Simulation summary

gas-phase dissociation WO2H(OiPr) → WO2(OiPr) + H / r²SCAN-D4//ωB97X-D3(BJ) (remark: not checked against measurements) / BDE(0 K): 3.42 eV
reaction CFClI2⁺(g, rearranged) → CFI2⁺(g) + Cl(g) / ωB97M-V//ωB97X-D3(BJ) (remark: not checked against measurements) / dissociation energy (T = 0 K): 1.46 eV
gas-phase dissociative ionization e⁻ + BMe2F → BMe2⁺ + F + 2 e⁻ / B2GP-PLYP-D3(BJ)//ωB97X-D3(BJ) (remark: not checked against measurements) / thermodynamic threshold (T = 0 K): 13.24 eV
the reaction CH3C(CH)NCHCHNC(CH3)CH3* → CH3C(CH)NCHCHNC(CH2)CH3* + H* on Al/Ni-terminated NiAl(110) / harmonic transition-state theory on RPBE//rev-vdW-DF2 / base-10 logarithm of the forward reaction rate constant in s⁻¹ at 200 °C: 0.4 / base-10 logarithm of the forward reaction rate constant in s⁻¹ at 300 °C: 2.5 / base-10 logarithm of the forward reaction rate constant in s⁻¹ at 400 °C: 4.0 / log10 of the reverse reaction rate per site in s⁻¹ at unit coverages and 300 °C: 5.8
a-In–Ga–Zn–O with cation ratio In:Ga:Zn = 5:1:3, Zn atom (neighbours O at 1.93, 2.02 and 2.06 Å; H at 1.64 Å; nearest metal Zn at 2.74 Å; 1.64 Å from the defect) at an O vacancy holding one H (charge +1; as H on metal; the missing O was bonded to 2 In and 2 Zn; nearest metals Zn at 1.7 Å, In at 2.5 Å, In at 2.7 Å, Zn at 2.8 Å and Ga at 3.1 Å) / r²SCAN ΔSCF (remark: not checked against measurements; a learned potential made the glass; includes a lasting rearrangement of the glass; without the cell's charged background, about 0.2 eV higher per unit of positive charge) / Zn 2p binding energy relative to the average for zinc in the defect-free film: 0.38 eV
Ni(CH2CHCH)Cp adsorbed on Ni(111) / r²SCAN+rVV10//rev-vdW-DF2 (remark: the same calculation in rev-vdW-DF2 missed its lab check) / formation energy relative to Ni(s), CH4(g) and H2(g): 8.47 eV
amorphous SiOCN with 11 at.% H (Si40O40N18C10H14 model), one H2 molecule, bottleneck of one cell, ring = 7 Si + 2 N + 5 O, d(bottleneck center–nearest atom) = 1.76 Å in the unperturbed host, guest–host d_min = 2.10 Å for H···O / r²SCAN+rVV10 (remark: not checked against measurements; the glass is a bond-switching model) / permeation activation energy EP (maximum along the most favorable pathway through the glass, measured from the free gas): 0.95 eV / Ea for diffusion (highest transition state on the easiest route through the glass vs. the most stable site): 1.08 eV / zero-point contribution to the permeation barrier: 0.15 eV
gas-phase dissociation BMe2(NEtMe) → BMe2 + NEtMe / r²SCAN-D4//ωB97X-D3(BJ) (remark: not checked against measurements) / BDE(0 K): 4.85 eV
atomic O adsorbed on α-quartz SiO2(10-10) with 7.6 vicinal silanols per nm², coverage 0.76 per nm² / RPBE-D3//r²SCAN+rVV10 (remark: the same calculation in r2SCAN+rVV10 missed its lab check; at best metastable, as a reacted form is lower in r2SCAN+rVV10; a bond of the surface opens) / electronic adsorption energy ΔE_ads, exothermic negative: -1.09 eV / adsorption energy E_ads, with ½ E(O2) as the adsorbate reference: 1.81 eV
Σ11 [1-10] (995)_1/(-3 -3 13)_2 asymmetric tilt boundary in an fcc Al bicrystal / r²SCAN (remark: a lower structure may exist) / distance from the centre of the largest interstitial void to the nearest atomic nucleus: 2.23 Å
NbOI2-type monolayer of NbOI2 in its polar form, doped by two symmetric gates, carriers at 300 K, atoms held fixed / GGA-PBEsol (remark: not checked against measurements; rough if the carriers fill a light pocket) / Fermi level measured upward from the valence band edge for a 2D hole concentration of 10×10¹³ cm⁻²: -46 meV / Fermi level measured upward from the valence band edge for a 2D hole concentration of 3×10¹³ cm⁻²: 3 meV / Fermi level measured upward from the valence band edge for a 2D hole concentration of 1×10¹³ cm⁻²: 35 meV / Fermi level position with respect to the CBM for 1×10¹³ electrons/cm²: 63 meV / Fermi level position with respect to the CBM for 3×10¹³ electrons/cm²: 129 meV
reaction Cu(P(CH3)3)(Cp)* + O* → Cu(cyclo[CCHCHCHCH])(P(CH3)3)* + OH* on Cu(111) / harmonic transition-state theory on RPBE//rev-vdW-DF2 / log10 of the reverse reaction rate per site in s⁻¹ at unit coverages and 300 °C: 3.9
In-Ga-O in the amorphous phase (In:Ga at. ratio 2:1), O atom (bonded to 1 In and 2 Ga; 3.30 Å from the defect) at an O vacancy holding two H (charge +2; as one H on metal and a hydroxyl; the missing O was bonded to 4 In; nearest metals In at 2.1 Å, In at 2.2 Å, In at 2.3 Å, In at 2.6 Å and In at 3.6 Å) / HSE06 on r²SCAN geometries (remark: such values missed their lab check; a learned potential made the glass) / nuclear quadrupole coupling constant C_Q of ¹⁷O: 5.00 MHz
oxygen-containing Σ = 3 (110) twist boundary in body-centred cubic Mo, interstitial, 1.19 solute atoms/nm² / r²SCAN / smallest distance between an oxygen atom and any molybdenum atom: 2.03 Å / Bader partial charge on the O solute: -1.29 e / solute-induced expansion normal to the boundary (relative to the clean boundary): 0.05 Å
gas-phase dissociation SnMe2(SiH3) → SnMe(SiH3) + CH3 / CCSD(T)//ωB97X-D3(BJ) (remark: not checked against measurements) / BDE(0 K): 1.79 eV
the gas-phase dissociative ionization e⁻ + GeH2(PH3) → GeH2⁺ (as loosely held pieces) + PH3 + 2 e⁻ / ωB97M-V//ωB97X-D3(BJ) (remark: not checked against measurements) / thermodynamic threshold (T = 0 K): 9.49 eV
o-HfO2 (space group Pca2_1), oxygen vacancy (VO), on O bonded to 4 Hf at 2.18 Å on average, magnetization 0 μB per cell at charge +2 and 1 μB per cell at charge +1, not the lowest-energy form at charge +1 / r²SCAN (remark: from an extrapolated curve; such barriers missed their lab check, and real ones can be far lower) / classical barrier to electron trapping by the defect in charge state +2, from configuration-coordinate curves: 0.08 eV
a Si dangling bond (backed by three Si) near the interface of Al2O3 on Si(001), 0.9 Å into the Si from interface 1, the upper (001) face of Si against Al2O3, total charge 0, reaction: Si• + NH3 → Si-NH2 + H / HISS + transition-state theory with a kT/h prefactor (remark: one path at one site in one model; the bonds that change differ from those named; the released atom ends up bonded, not free; not checked against measurements) / log10 of the zero-point-energy-corrected forward reaction frequency in Hz (s⁻¹) at 125 °C: -9.6 / log10 of the zero-point-energy-corrected forward reaction frequency in Hz (s⁻¹) at 400 °C: -0.2
the gas-phase oxidative addition Ir(acac)(CO)2 + SiH2Cl2 → Ir(SiH2Cl)(acac)Cl(CO)2, acac: acetylacetonate / ωB97M-V//ωB97X-D3(BJ) (remark: this method missed its lab check on transition metals' reaction enthalpies) / ΔH_rxn at 298 K: -6.4 kJ/mol / Gibbs free energy of reaction at 100 °C and 1 bar: 56.9 kJ/mol / Gibbs free energy of reaction at 200 °C and 1 bar: 74.7 kJ/mol / Gibbs free energy of reaction at 300 °C and 1 bar: 92.4 kJ/mol / Gibbs free energy of reaction at 400 °C and 1 bar: 109.9 kJ/mol
tungstenite (WS2) (space group P6_3/mmc), potassium atom occupying a tungsten lattice site (KW) / HSE (remark: a lower state may be missing) / q_min (lowest stable charge state): -2 e
gaseous RhBr(CO)3, name: bromotricarbonylrhodium / ωB97M-V//ωB97X-D3(BJ) / C(2p) character of the attached electron's orbital at the anion's equilibrium geometry: 30 % / Rh(4d) character of the attached electron's orbital at the anion's equilibrium geometry: 29 % / O(2p) character of the attached electron's orbital at the anion's equilibrium geometry: 13 % / C(2s) character of the attached electron's orbital at the anion's equilibrium geometry: 12 % / Br(4p) character of the attached electron's orbital at the anion's equilibrium geometry: 10 % / share of the attached electron's orbital in the relaxed anion not accounted for by the isolated atoms' occupied shells: 7 %
c-[C(C)CHCHCHCH]* + O* → c-[C(C)CCHCHCH]* + OH* on Ru(0001) / harmonic transition-state theory on RPBE//rev-vdW-DF2 / lg(kf/s⁻¹) at 200 °C, site-normalised, unit coverages: -5.4 / lg(kf/s⁻¹) at 300 °C, site-normalised, unit coverages: -2.2 / lg(kf/s⁻¹) at 400 °C, site-normalised, unit coverages: 0.1 / log10 of the reverse reaction rate per site in s⁻¹ at unit coverages and 300 °C: 5.9
N2O on an initially clean (111) surface of Cu2O, coverage 0.81 × 10¹⁴ cm⁻², molecular state / r²SCAN+rVV10 (remark: distant slab atoms move, so it may depend on the cell's size; the surface is metastable, as it has a lower form) / total Bader charge summed over the adsorbate atoms, net of nuclear charge: -0.07 e / change in vacuum level on adsorption: -0.47 eV
hydrogen-passivated silicon (001) surface with 2×1 periodicity, reaction SiH3(g) + H* → SiH4(g) (abstraction by a radical) at a surface Ge atom next to Ge, periodic surface cell, 2.36 nm² / transition-state theory on rev-vdW-DF2//r²SCAN+rVV10 (remark: r2SCAN+rVV10 missed its lab check on barriers) / common logarithm of the barrier-crossing frequency per free site, in s⁻¹, from the gas at 1 Torr and 400 °C: 4.0 / common logarithm of the barrier-crossing frequency per free site, in s⁻¹, from the gas at 1 Torr and 600 °C: 4.0 / common logarithm of the barrier-crossing frequency per free site, in s⁻¹, from the gas at 1 Torr and 800 °C: 4.1 / common logarithm of the barrier-crossing frequency per free site, in s⁻¹, from the gas at 1 Torr and 1000 °C: 4.1